r2SCAN+rVV10 gives the (001) facet of NdCBr (C2/m, #12) a γ_surf of 0.11 J m-2.
r²SCAN gives the (101) facet of GaZn2CuTe4 (I-42m, #121) a γ_surf of 0.44 J m-2.
r²SCAN predicts that the (001) surface of TiB (Pnma) has a γ_surf of 3.05 J m-2.
r²SCAN predicts that the (100) facet of Al3Ti10Sb3 (Fmm2, #42) has a γ_surf of 1.79 J m-2.
r²SCAN predicts that the (331) surface of Zn3MnSe4 (P-43m) has a γ_surf of 0.58 J m-2.
r²SCAN predicts that the (10-2) facet of InCs3O3 (P21/c, #14) has a γ_surf of 0.27 J m-2.
r²SCAN gives the (210) surface of Heusler Fe2MnAl (Fm-3m) a γ_surf of 1.85 J m-2.
r²SCAN gives the (130) facet of ZnHf3O (Cmcm, #63) a γ_surf of 1.74 J m-2.
r²SCAN predicts that the (10-10) facet of V2CAs MAX phase has a γ_surf of 1.60 J m-2.
GGA-PBEsol predicts that the (110) facet of Zn2Ti3N (P4132, #213) has a γ_surf of 2.16 J m-2.
r²SCAN predicts that the (101) facet of Ga2SiSe (I-42d, #122) (remark: may be polar) has a γ_surf of 0.85 J m-2.
r²SCAN predicts that the (210) facet of Ni4NbAs2 (P42/mnm, #136) (spin-restricted) has a γ_surf of 1.60 J m-2.
r²SCAN predicts that the (031) facet of CoTa2B2 (Immm, #71) has a γ_surf of 3.49 J m-2.
r2SCAN+U gives the (110) surface of BaCrF5 (P212121) a γ_surf of 0.46 J m-2.
r2SCAN+rVV10 gives the (211) facet of B10F12 (I41/a, #88) a γ_surf of 0.15 J m-2.
r²SCAN gives the (112) surface of MnFe2B4 (Immm) a γ_surf of 1.98 J m-2.
r2SCAN+rVV10 predicts that the (310) surface of Hg3Se2F2 (I213) has a γ_surf of 0.50 J m-2.
r²SCAN gives the (201) facet of Mg4SiS6 (Cc, #9) a γ_surf of 0.54 J m-2.
r2SCAN+rVV10 gives the (100) surface of Hg3BeTe4 (P-43m) a γ_surf of 0.27 J m-2.
r²SCAN predicts that the (401) facet of As2TeSe2 (C2/m, #12) has a γ_surf of 0.08 J m-2.
r2SCAN+rVV10 predicts that the (102) facet of fluoranil (P21/c, #14) has a γ_surf of 0.15 J m-2.
r²SCAN predicts that the (110) facet of GaCoMg (Imma, #74) has a γ_surf of 1.37 J m-2.
r²SCAN predicts that the (331) facet of Heusler Ni2LiGe (spin-restricted) has a γ_surf of 1.26 J m-2.
r²SCAN predicts that the (102) facet of Mn5Ge (P-1, #2) has a γ_surf of 1.33 J m-2.
r²SCAN gives the (001) facet of Zn3PtLi (Cmcm, #63) a γ_surf of 1.13 J m-2.
r²SCAN predicts that the (11-23) facet of Mn3W2Si (P63/mmc, #194) has a γ_surf of 2.79 J m-2.
r²SCAN predicts that the (10-1) surface of SrSeO3 (P21/m) has a γ_surf of 0.41 J m-2.
r²SCAN gives the (112) facet of Ni2Sr3H9 (I4/mmm, #139) a γ_surf of 0.66 J m-2.
r²SCAN predicts that the (20-1) facet of BWO (C2/m, #12) has a γ_surf of 0.51 J m-2.
r²SCAN predicts that the (021) facet of GaBiO4 (Cmmm, #65) has a γ_surf of 0.91 J m-2.
r²SCAN gives the (001) facet of Bi2Th3N2 (I4/mmm, #139) a γ_surf of 1.09 J m-2.
r²SCAN predicts that the (10-11) surface of Y2MnRu3 (P63/mmc) has a γ_surf of 1.84 J m-2.